In the lab, Pt3Fe (Cu3Au type, Pm-3m) at ambient pressure shows an ordered moment of 3.3 μB (for Fe, 0 K, saturation moment). DFT (r2SCAN) gives isoferroplatinum (Pt3Fe) (at 2.5 GPa) (remark: not the ground state) a density of states within about 0.2 eV of the Fermi level of 0.752 states/eV per atom, a mean Fermi velocity of 4.218 10⁵ m/s, a spin polarisation near the Fermi level of -26.33 % and a largest spin moment on one atom of 3.500 μB.

hybrid DFT (HSE06) gives V2W2STe7 (P3m1) (+2% biaxial strain in the (0001) plane, other dimensions held) a net magnetic moment of 0.17 μB/atom.

In experiments on unstrained InSb (sphalerite, F-43m), the band gap is 0.18 eV (at Γ). DFT (r2SCAN) gives zincblende indium antimonide (-0.8% biaxial strain in the (110) plane) (remark: doubtful: the gap is so narrow that the bands may be crossed or inverted) a theoretical band gap of 0.05 eV.

DFT (PBEsol) gives Ag3Mg5 (Cmmm) a formation energy of -0.18 eV/atom.